First-principles data

w-AlN with 8.33% P on the anion sublattice, stress-free, Al48P4N44 cell, uniform polarization reversal through the layered hexagonal structure by r2SCAN+rVV10 => transition-state volume per cation 20.92 Å3, transition-state c/a ratio 1.303, calculated band gap Eg (at the transition state) 3.24 eV
layered hexagonal (held flat) AlN with Zn on 16.7% of the cation sites and Si on 16.7% of the cation sites, clamped to the wurtzite phase's (0001) plane at -2% biaxial strain, one quasi-random Al32Zn8Si8N48 cell by r2SCAN+rVV10 => cell volume divided by the number of cation sites 19.69 Å3, lattice parameter ratio c/a 1.625, mean biaxial stress (tension positive) -33.6 GPa
(Zn, Ti)-codoped w-AlN with Zn on 8.33% and Ti on 8.33% of cation sites, (0001) film at +3% biaxial strain, one quasi-random Al40Zn4Ti4N48 cell, uniform polarization reversal through the layered hexagonal structure by r2SCAN+rVV10 => transition-state volume per cation 19.49 Å3, transition-state c/a ratio 1.334, calculated band gap Eg (at the transition state) 1.48 eV
Pca2₁ HfO₂ with 6.25% In on cation sites, compensated by vacancies on 1.56% of O sites, (001) film at +2% biaxial strain, one quasi-random Hf30In2O63 cell, lowest unconstrained path found for polarization reversal in 32 formula units by r2SCAN+rVV10 => transition-state volume per cation 34.52 Å3, calculated band gap Eg (at the transition state) 3.75 eV
Mg+W co-substituted AlN in the zinc blende structure (cation site fractions: Mg 37.5%, W 12.5%), stress-free, one quasi-random Al24Mg18W6N48 cell by r2SCAN+rVV10 => cell volume divided by the number of cation sites 23.40 Å3
Pca2₁ Hf₀.₅Zr₀.₅O₂ with 12.5% Y on cation sites, compensated by vacancies on 3.12% of O sites, (001) film at -2% biaxial strain, one quasi-random Hf14Zr14Y4O62 cell, uniform polarization reversal with oxygen crossing the cation planes, through Pbcm by r2SCAN+rVV10 => transition-state volume per cation 33.30 Å3, calculated band gap Eg (at the transition state) 3.66 eV
polar Pca2₁ phase of HfO₂ with 6.25 cat.% Ti, clamped to the polar phase's (001) plane at 0% biaxial strain, in its own lowest orientation, one quasi-random Hf30Ti2O64 cell by r2SCAN+rVV10 => cell volume divided by the number of cation sites 32.82 Å3, mean biaxial stress (tension positive) 0.0 GPa
wurtzite ZnO with Cd on 25% of the cation sites, (0001) film at -3% biaxial strain, one quasi-random Zn36Cd12O48 cell by r2SCAN+rVV10 => cell volume divided by the number of cation sites 24.63 Å3, lattice parameter ratio c/a 1.704, mean u parameter 0.3651, mean biaxial stress (tension positive) -5.4 GPa
polar Pca2₁ ZrO₂ with cation-site La and anion-site Cl fractions of 6.25% and 3.12% respectively, stress-free, one quasi-random Zr30La2O62Cl2 cell, uniform polarization reversal through the tetragonal structure by r2SCAN+rVV10 => transition-state volume per cation 35.49 Å3, calculated band gap Eg (at the transition state) 4.19 eV
polar Pca2₁ phase of ZrO₂ with 6.25 cat.% Ce, (001) film at +2% biaxial strain, one quasi-random Zr30Ce2O64 cell, uniform polarization reversal with oxygen crossing the cation planes, through Pbcm by r2SCAN+rVV10 => transition-state volume per cation 34.11 Å3, calculated band gap Eg (at the transition state) 2.03 eV
wurtzite Zn₀.₆₇Mg₀.₃₃O:Sc with 8.33% cation-site substitution and 4.17% of cation sites vacant for charge compensation, stress-free, one quasi-random Zn26Mg16Sc4O48 cell, uniform polarization reversal through the layered hexagonal structure by r2SCAN+rVV10 => transition-state volume per cation 23.51 Å3, transition-state c/a ratio 1.505, calculated band gap Eg (at the transition state) 2.04 eV
HfO₂:(Ca,Nb) in the polar Pca2₁ phase, on 3.12% and 6.25% of cation sites respectively, stress-free, one quasi-random Hf29Nb2CaO64 cell, uniform polarization reversal through the tetragonal structure by r2SCAN+rVV10 => transition-state volume per cation 33.26 Å3, calculated band gap Eg (at the transition state) 3.71 eV